Calculated properties

m-HfO2, Si atom occupying a Hf lattice site complexed with a W atom occupying a Hf lattice site, charge -2, spin 1, about C1 symmetry, nucleus: O with 1 Si at 1.67 Å, 1 Hf at 2.15 Å and 1 W at 2.15 Å, 2.15 Å from the atom with the most spin
functional: PBEsol on HSE06 geometries
remark: may be spin-contaminated
isotropic ¹⁷O hyperfine coupling a: 24.0 MHz
axial ¹⁷O hyperfine coupling b (A∥ = a + 2b): 5.48 MHz
quadrupole coupling eQVzz/h of ¹⁷O: -3.43 MHz
net spin on the atom (in its Voronoi cell): 0.028 electrons

a-GaZnO (Ga:Zn = 1:5), Zn atom (bonded to 4 O; 3.23 Å from the defect) at interstitial H (charge +1; as a hydroxyl; nearest metals Zn at 2.5 Å, Zn at 2.5 Å, Zn at 2.6 Å, Zn at 2.8 Å and Zn at 2.9 Å)
functional: r²SCAN
remark: such values missed their lab check; a learned potential made the glass; includes a lasting rearrangement of the glass
quadrupole coupling C_Q of ⁶⁷Zn: -14.6 MHz
field-gradient asymmetry η: 0.42

zinc blende GaAs (F-43m), Cu atom occupying a Ga lattice site complexed with a Sn atom occupying a Ga lattice site, in its lowest form at each charge
functional: HSE
change in formation energy at a hydrostatic volume change of -1.5% (charge -1, Fermi level at the valence band top): 42 meV
change in formation energy at a hydrostatic volume change of +1.5% (charge -1, Fermi level at the valence band top): -43 meV
change in formation energy at -2% biaxial strain in the (001) plane in the most favourable orientation (charge -1, Fermi level at the valence band top): -29 meV
change in formation energy at +2% biaxial strain in the (001) plane in the most favourable orientation (charge -1, Fermi level at the valence band top): -213 meV
change in formation energy at -1% strain under uniaxial stress along [110] in the most favourable orientation (charge -1, Fermi level at the valence band top): -46 meV
change in formation energy at +1% strain under uniaxial stress along [110] in the most favourable orientation (charge -1, Fermi level at the valence band top): -52 meV

SiH4 on Si-terminated CoSi2(111) with 1.3 iPr-amd nm⁻² preadsorbed, 1.49 nm² cell, iPr-amd: N,N'-diisopropylacetamidinate
functional: RPBE//rev-vdW-DF2
remark: the same calculation in rev-vdW-DF2 missed its lab check on clean surfaces
adsorption energy (negative if bound): 0.18 eV

H-covered Ge(001)-2×1, reaction GeH3(g) + H* → GeH4(g) (abstraction by a radical) at a surface Ge atom, 2.56 nm² cell
functional: HSE06-D3(BJ)//r2SCAN+rVV10 with a CCSD(T) cluster correction
remark: r2SCAN+rVV10 missed its lab check on barriers; no saddle was found; the barrier from the intact adsorbed state is unknown
overall barrier (largest rise from any state to a later one, desorption included): 0.31 eV

CC(O)O(ads) → CO2(ads) + C(ads) on Pt(111)
functional: RPBE//rev-vdW-DF2
activation barrier from the adsorbed reactant: 0.25 eV

hydroxylated α-Al2O3(1-102) surface with 4.1 terminal and 4.1 bridging OH groups per nm², intact adsorbed HfCl4, coverage 0.82 per nm²
functional: r2SCAN on r2SCAN+rVV10 geometries
remark: a bond of the surface opens
shift of the vacuum level by the adsorbate (relative to the adsorbate-free surface): 1.17 eV

O vacancy near the interface of amorphous Al2O3 on monolayer WSe2, 5.8 Å into the amorphous Al2O3 from interface 1, total charge +1, reaction: H in the O vacancy → the vacancy + H on a nearby anion
functional: r2SCAN+rVV10
remark: one path at one site in one model; not checked against measurements
forward barrier: 2.88 eV
reverse barrier: 0.05 eV
reaction energy (final less initial state): 2.83 eV

amorphous HfO2 film on amorphous InGa3Zn2O8, O atom (bonded to 1 H at 1.00 Å, 1 Ga at 1.81 Å and 1 In at 2.16 Å; bonded to the added H; 3.6 Å into the amorphous InGa3Zn2O8 from the interface) at N on O's site with added H (charge 0; 4.9 Å into the amorphous InGa3Zn2O8 from the interface) in a stack
functional: HSE
remark: one small model of the interface; includes a wider rearrangement of the stack
intrinsic-atomic-orbital (IAO) charge of O (ground state): -0.78 e

4H-SiC (11-20), clean, Cl atom (in ClH2Si; bonded to Si, and to Si of the surface) of reacted SiH2Cl2 (split into ClH2Si (on C and Si) and Cl (on Si)), coverage 0.93 per nm²
functional: HSE06 ΔSCF on r2SCAN+rVV10 geometries
remark: its lab check passed, but had no case like this; other products may be lower
core-level Cl 2p3/2 binding energy (from the vacuum level of the adsorbate-free surface, calibrated to one measured line): 206.03 eV

RhAl (Pm-3m), Ar migration by the interstitial mechanism
functional: RPBE on rescaled r2SCAN geometries
remark: not checked against measurements; the small cell strains the interstitial, raising its energy; the small cell strains the saddle, raising its energy; a lower path may have been missed
migration barrier for diffusion in three dimensions (without zero-point energy): 0.18 eV
migration barrier for diffusion in three dimensions (with zero-point energy from r2SCAN): 0.17 eV

α-cristobalite SiO2(101) bearing 4.9 F per nm², subsequently dosed with 4.9 HF per nm², recoil ejection of HF from the surface, kick along the outward normal to the group HF as a whole, which has no covalent bonds to the surface and whose F lies 1.21 Å below the highest atom, 1.63 nm² cell at 0 K, one trajectory after a recoil of 1.106 eV
functional: r2SCAN molecular dynamics
remark: may be off, as the trajectory didn't conserve energy well
force pulling the HF back (at 154.3 fs): 0.07 eV/Å

2H-AlN, Ga atom occupying an Al lattice site complexed with an O atom occupying a N lattice site, charge -1, C1 but nearly Cs symmetry
functional: RPBE at r2SCAN's lattice
mean distance from O to 3 Al neighbours (for the defect's O): 1.814 Å

beta-Ga2O3 (C2/m), Li on Ga's site next to Si on Ga's site, charge +1, at a 4-fold site of Ga, C1 symmetry, atom: the defect's Si, with 4 O as neighbours
functional: r²SCAN
on-site force constant (stiffest axis, with all other atoms held): 49.5 eV/Å²
on-site force constant (middle axis, with all other atoms held): 38.3 eV/Å²
on-site force constant (softest axis, with all other atoms held): 35.7 eV/Å²

Cl_O defect in a-In-Ga-Zn-O with a cation ratio of In:Ga:Zn = 4:1:1, at an O site originally bonded to In at 2.12 Å, In at 2.15 Å, In at 2.17 Å, In at 2.20 Å
functional: DD-PBE0
remark: a learned potential made the glass; not checked against measurements; one site in one model; includes a lasting rearrangement of the glass
reaction energy of filling the O vacancy (negative if favourable) (from ½Cl2, charge 0 when empty and +1 when filled, Fermi level at the conduction band minimum): -1.81 eV
reaction energy of filling the O vacancy (negative if favourable) (from ½Cl2, charge +2 when empty and +1 when filled, Fermi level at the conduction band minimum): -1.13 eV

Ta2N (P-31m), Rh diffusion via vacancies, on Ta's site, paired with a vacancy of Ta, rich limits set by the pure elements or spontaneous vacancies, ignoring other compounds
functional: PBEsol on r2SCAN geometries
remark: the same calculation in r2SCAN missed its lab check; diffusion in real samples may be far faster
activation energy of diffusion with equilibrium vacancies (Ta-rich): 5.67 eV
activation energy of diffusion with equilibrium vacancies (N-rich): 4.08 eV

Sr-substituted polar orthorhombic HfO2 with Sr on 3.12% of cation sites, having compensating vacancies on 1.56% and uncompensated vacancies on 1.56% of its O sites, stress-free, one quasi-random Hf31SrO62 cell, uniform polarization reversal with the polar and spacer layers swapping roles
functional: HSE06 on r2SCAN+rVV10 geometries
remark: not checked against measurements; may be too low, as this method's own top may lie elsewhere; another path to the same state is lower
switching barrier: 63.4 meV per formula unit

single Br-for-Mo substitution 1.2 Å deep in the Si-terminated (10-11) slab of hexagonal MoSi2, Br relaxes off the site
functional: RPBE on rescaled rev-vdW-DF2 geometries
remark: the same calculation in rev-vdW-DF2 missed its lab check on pure metals; metastable, as the impurity lies lower away from the site
substitution energy (Br taken from gaseous HBr minus ½ H2, Mo returned to solid Mo): 1.64 eV

the reaction C2* → 2 C* on Al-terminated NiAl(100)
functional: harmonic transition-state theory on r2SCAN+rVV10//rev-vdW-DF2
remark: the same calculation in rev-vdW-DF2 missed its lab check on barriers; the saddle has no imaginary mode on a rigid slab
log10 of the forward rate constant in s⁻¹ (200 °C): -8.2
log10 of the forward rate constant in s⁻¹ (300 °C): -4.4
log10 of the forward rate constant in s⁻¹ (400 °C): -1.8
log10 of the backward rate constant in s⁻¹ (300 °C, per site at unit coverages): -16.7

loss of the cyclic C(CHCH3)CHCHCHCH ligand from adsorbed Mo(cyclo-C(CHCH3)CHCHCHCH) to the Mo(110) surface, leaving Mo*
functional: rev-vdW-DF2
Mo-C distance in the transition state (breaking bond): 3.06 Å
magnitude of the transition state's imaginary frequency (rigid slab): 67 cm-1
net Bader charge on the adsorbate in the transition state: -1.33 e
zero-point correction to the forward barrier: 0.00 eV

one Ir adatom on monolayer MoS2 stretched biaxially by 3%
functional: r2SCAN+rVV10
remark: this method missed its lab check on metal adatoms
adsorption energy from the free atom (negative if bound): -3.389 eV

beta-Si3N4 (P63/m), Mg on Si's site next to P on Si's site, in its lowest form at each charge
functional: HSE
remark: not checked against measurements
transition level above valence band (0/-1): 0.90 eV
pressure coefficient of the transition level's height above the valence band (0/-1): -1 meV/GPa
pressure coefficient of the transition level's depth below the conduction band (0/-1): 15 meV/GPa

(10-10) LaCl3, reaction La* + 3 Cl* + PF3(g) → La vacancy + LaCl3(PF3)(g) at a top La atom (originally bonded to 8 Cl), 1.96 nm² cell
functional: ωB97M-V//r2SCAN+rVV10
remark: not checked against measurements
overall reaction energy per atom removed: 5.03 eV

amorphous In-Ga-Zn oxide (In:Ga:Zn = 1:3:6), O atom (neighbours Zn at 1.92 Å (which has 4 O), Zn at 1.97 Å (4 O), Ga at 2.03 Å (5 O), In at 2.23 Å (6 O)), defect-free, quenched sample 5, 1 eV broadening, energy scale calibrated to ZnO's measured peak
functional: r2SCAN with half a core hole
remark: such values missed their lab check; a learned potential made the glass
onset of the O K-edge absorption (where the cross-section reaches 0.25 Mb): 532.23 eV
centroid of the O K-edge absorption (over 528 to 548 eV): 538.89 eV
peak energy of the O K-edge absorption (the only peak): 534.4 eV